Computed values

A freestanding sheet of AlP (aluminium phosphide) was studied in PW91, where its ionization potential equals 5.4 eV.